We ran DFT (r2SCAN) on the (010) face of Zn₇GaCrSn₃ON₁₁ (Pmn2₁, No. 31) (spin-paired calculation) and found that its E_surf is 0.92 J m⁻².